Computed values

Calculations on the (0 1 0) face of Co2RhSc3Ge3 [Amm2] (t_film = 22.1 Å) with N12 yield a DOS near EF (about ±0.2 eV) of 0.698 states/eV per atom.
With HSE03, we obtain for the (1 0 1) face of Ga2Co3V [P4/mmm] (t_film = 10.4 Å) (remark: doubtful: it includes the strain energy of another functional's geometry) a surface energy of 2.2 J m⁻².
Calculations on Li substituting for Au in LaPdAuIn [R3m] (1 in 8) with HSE yield a substitution energy of 0.6 eV.
With r²SCAN+rVV10, we obtain for VZr2Se6 [R-3] a DOS near EF (about ±0.4 eV) of 0.459 states/eV per atom, a spin polarisation near the Fermi level of 72.76 % and a largest on-site spin moment of 1.516 Bohr magnetons.